Calculated properties

Task: estimate the DFT-HSE06 result for Ti4ZnCoN2 (Amm2) (+1.2% biaxial strain in the (010) plane).
Answer: density of states within about 0.2 eV of the Fermi energy 0.413 states/eV per atom, strain energy 4.398 meV atom⁻¹ and average in-plane stress (tensile positive) 4.845 GPa

Q: What does AM05 give for BaCuSn (P-6m2)?
A: The density of states within about 0.2 eV of the Fermi energy is 0.834 states/eV per atom and the average band velocity magnitude at E$_F$ is 3.675 10⁵ m/s.

Q: What does vdW-DF-cx give for φ-AgIn$_2$ (I4/mcm) (P = 0.5 GPa)?
A: The density of states within about 0.2 eV of the Fermi energy is 0.393 states/eV per atom.

Q: What does DFT-PBEsol give for La2YSn (P4/mmm)?
A: The density of states within about 0.2 eV of the Fermi energy is 1.268 states/eV per atom, the average band velocity magnitude at E$_F$ is 3.018 10⁵ m/s, the Voigt–Reuss–Hill shear modulus is 30.54 GPa, the VRH Young's modulus is 76.05 GPa, the C$_{11}$ is 75.93 GPa and the C$_{12}$ is 27.81 GPa.

Task: estimate the AM05 result for InAl3N3As (Pm) (at 4 GPa).
Answer: density of states within about 0.2 eV of the Fermi energy 0.064 states/eV per atom

Task: estimate the MS0 result for PdIn$_2$ (I4/mcm) (biaxial ε$_∥$ = -1.6%, (100) plane).
Answer: density of states within about 0.2 eV of the Fermi energy 0.370 states/eV per atom

Task: estimate the DFT (LDA) result for ZrTi₂AgN (P4/mmm, no. 123) (+1% uniaxial deformation along [110]).
Answer: density of states within about 0.2 eV of the Fermi energy 0.906 states/eV per atom, strain energy 1.080 meV atom⁻¹ and uniaxial stress σ (positive in tension) 2.340 GPa

Q: What does WC give for NiAu$_2$Zn$_3$ (P4/mmm)?
A: The density of states within about 0.2 eV of the Fermi energy is 0.355 states/eV per atom.

Task: estimate the DFT-r2SCAN result for Co$_2$HfSi$_2$ (I4/mmm) (biaxial ε$_∥$ = -2%, (110) plane).
Answer: density of states within about 0.2 eV of the Fermi energy 0.450 states/eV per atom, strain energy 15.24 meV atom⁻¹ and average in-plane stress (tensile positive) -9.541 GPa

Q: What does DFT-PBEsol give for K$_2$MoCl$_4$Br$_2$ (I4/mmm)?
A: The density of states within about 0.2 eV of the Fermi energy is 0.555 states/eV per atom, the spin polarization near E$_F$ is 100 % and the maximum site-projected spin moment is 1.423 Bohr magnetons.

Q: What does DFT-PBEsol give for Fe$_6$ZnGe (P4/mmm) (biaxial ε$_∥$ = +0.8%, (001) plane)?
A: The density of states within about 0.2 eV of the Fermi energy is 0.542 states/eV per atom, the spin polarization near E$_F$ is -1.80 %, the maximum site-projected spin moment is 2.438 Bohr magnetons, the strain energy is 0.409 meV atom⁻¹ and the average in-plane stress (tensile positive) is 0.897 GPa.

Task: estimate the DFT-PBEsol result for TaMoSi$_2$P$_2$ (P4mm).
Answer: density of states within about 0.2 eV of the Fermi energy 0.350 states/eV per atom, Voigt–Reuss–Hill shear modulus 120.4 GPa, VRH Young's modulus 299.7 GPa, C$_{11}$ 311.1 GPa, C$_{12}$ 131.6 GPa and C$_{13}$ 117.8 GPa